| crystal | case | method | remark | result |
|---|---|---|---|---|
| clean GaN(10-10) (ε∥ = −1.5%) | reaction NH3(g) → NH2* + H* (dissociative adsorption; NH2 goes to the Ga atom and H to the N atom) at two bonded surface atoms (bare Ga and bare N), 1.28 nm² cell | r2SCAN+rVV10 | a state may be no true minimum | change in the product's energy relative to the separated reactants on including ZPE 0.07 eV |
| Ge(111), with one H on each top Ge atom | etch step (*Ge)3GeCl + Cl2(g) → (*Ge)2GeCl2 + *GeCl (Cl2 breaking the Ge-Ge back bond), 1.25 nm² cell | r2SCAN+rVV10 | a ligand bridges two atoms, which the equation doesn't show; other bonds change too | zero-point term in the energy of reaction, referenced to the separated reactants 0.02 eV |
| non-crystalline Si3N4 with surface concentrations [NH2] = 4.3 nm⁻² and [NH] = 4.3 nm⁻² | etch step (*N)2(*NH)SiF + HF(g) + NH3(g) → (*N)(*NH)SiF2 + *NH + NH3(g) (HF breaking the Si-N back bond (to *N), with NH3 as the proton's relay), at the Si that starts bonded to F at 1.61, N at 1.70, N at 1.78 and N at 1.82 Å, whose 1.78 Å bond breaks, 1.16 nm² cell | r2SCAN+rVV10 | its edge-sharing tetrahedra may be unusually reactive; one patch of a glass that a learned potential made; one site of one small amorphous model; other bonds change too; the surface is metastable, as it has a lower form | zero-point vibrational energy (ZPVE) correction to the reaction energy, with reactants and products at infinite separation 0.15 eV |
| amorphous HfSiO4 | reaction Si-O + HBr → Si-Br + H-O of one molecule with one Si-O bond, at one 1.63 Å bond picked as typical, with the attacked Si bonded to 4 O, and the leaving O to 1 Si and 1 Hf at an angle of 137° to the bond | r2SCAN+rVV10 | a learned potential made the glass; other bonds change too; the molecule splits at another bond first | ZPE correction to the reaction energy (from the gas-phase molecule and pristine glass) 0.15 eV |